Formula & Symmetry & System & Method & Median MFP of heat-carrying phonons [nm] & v_median of heat-carrying phonons [km/s] & Median relaxation time τ of the heat carriers [ps] \\
\hline
WOF3 & P212121, #19 & temperature: 600 K & r2SCAN+U & 6.3 & 1.9 & 3.7 \\
Cu3TaTe4 & P-43m & at 600 K & r2SCAN+rVV10 & 41 & 1.6 & 22 \\
ErMoO4F & P21/c & at 600 K & r2SCAN meta-GGA & 9.9 & 2.4 & 3.8 \\
CuErBaSe3 & Cmcm, #63 & temperature: 600 K & r2SCAN+rVV10 & 12 & 1.8 & 6.6 \\
Mn3B7O13F & R3c, #161 & temperature: 600 K & r2SCAN+U & 46 & 4.2 & 7.5 \\
BaPtB2O6 & R-3, #148 & temperature: 300 K & r2SCAN meta-GGA & 57 & 2.7 & 17 \\
SrZnMnP2O8 & P-1, #2 & temperature: 300 K & r2SCAN+U & 24 & 2.8 & 7.4 \\
ZrCa6O8 & Fm-3m, #225 & temperature: 300 K & r2SCAN meta-GGA & 64 & 4.3 & 12 \\
AlAg2F5 & Immm, #71 & temperature: 300 K & r2SCAN meta-GGA & 2.6 & 2.3 & 1.2 \\
Dy4B6O15 & C2/c, #15 & temperature: 300 K & r2SCAN meta-GGA & 33 & 2.9 & 12 \\
VO2 & I4/m & at 300 K & r2SCAN+U & 72 & 4.2 & 13 \\
CrP2O8 & C2/c, #15 & temperature: 300 K & r2SCAN meta-GGA & 19 & 3.3 & 5.0 \\
MoAlO4 & Cmmm, #65 & temperature: 600 K & r2SCAN+U & 12 & 4.4 & 2.2 \\
sulvanite NbCu3Se4 & P-43m, #215 & temperature: 300 K & r2SCAN meta-GGA & 91 & 1.9 & 38 \\
HgK4Sb2 & R-3m, #166 & temperature: 300 K & r2SCAN+rVV10 & 19 & 1.5 & 12 \\
GdNbO4 & P2/c & at 300 K & r2SCAN meta-GGA & 30 & 3.0 & 9.5 \\
GaInS3 & Cmc21, #36 & temperature: 300 K & r2SCAN+rVV10 & 110 & 2.4 & 38 \\
LiLa2NbO6 & P21/c & at 300 K & r2SCAN meta-GGA & 18 & 2.5 & 5.5 \\
V2MnAgO7 & C2, #5 & temperature: 300 K & r2SCAN+U & 1.2 & 2.0 & 0.73 \\
ordered MgTe0.5Se0.5 & I-42d, #122 & temperature: 300 K & r2SCAN+rVV10 & 120 & 2.1 & 44 \\
BiCa2Sr2SbO & I4mm, #107 & temperature: 300 K & r2SCAN+rVV10 & 38 & 2.3 & 16 \\
Cr2CaO4 & Pnma, #62 & temperature: 300 K & r2SCAN+U & 52 & 4.5 & 9.6 \\
BiSeI & Pnma, #62 & temperature: 600 K & r2SCAN+rVV10 & 5.3 & 1.1 & 4.3 \\
E-type Gd2Si2O7 & Pnma, #62 & temperature: 300 K & r2SCAN meta-GGA & 59 & 2.9 & 17 \\
PtSe2 & R-3m, #166 & temperature: 600 K & r2SCAN+rVV10 & 92 & 2.5 & 25 \\
Sc2GeBr2 & R-3m, #166 & temperature: 300 K & r2SCAN+rVV10 & 36 & 2.3 & 14 \\
VNiMg30O32 & P4/mmm, #123 & temperature: 600 K & r2SCAN+U & 110 & 6.2 & 20 \\
NaCrSe2 & R-3m & at 600 K & r2SCAN meta-GGA & 9.2 & 2.3 & 4.0 \\
ScP2S6 & R3 & at 600 K & r2SCAN+rVV10 & 16 & 2.4 & 6.0 \\
LiSiBO4 & I-4, #82 & temperature: 300 K & r2SCAN meta-GGA & 44 & 4.8 & 8.0 \\
Sr5BaS6 & C2/m, #12 & temperature: 600 K & r2SCAN+rVV10 & 32 & 2.5 & 12 \\
Cr3CoY4O12 & P-1, #2 & temperature: 300 K & r2SCAN+U & 72 & 3.9 & 15 \\